Simulation summary

Q: What does RPBE ΔSCF on r²SCAN+rVV10 geometries give for a C atom (bonded to N and 3 C; one of 2 alike) of gaseous bis(tert-butylimido)bis(dimethylamido)tungsten (W(NtBu)2(NMe2)2) (in the isolated-molecule limit) (remark: its lab check passed, but lacked some of these elements)?
A: The C 1s XPS binding energy on the vacuum scale with single-line experimental calibration is 290.91 eV and the C 1s chemical shift referenced to the carbon atom bonded to 4 H in the free CH4 molecule is 0.07 eV.